Computed values

Formula, Space group, System, Functional, Li migration energy E_m (vacancy mechanism) [eV]
LiMnPO4, Pnma, "ion: Li, by: vacancy, directions: 1", "r2SCAN (on a learned potential's structures, which DFT didn't relax again where its forces were small, with any size correction from that potential's own relaxations)", 0.35
MnLiSiO4, P212121, "ion: Li, by: vacancy, directions: 1", "r2SCAN (on a learned potential's structures, which DFT didn't relax again where its forces were small, with any size correction from that potential's own relaxations)", 0.27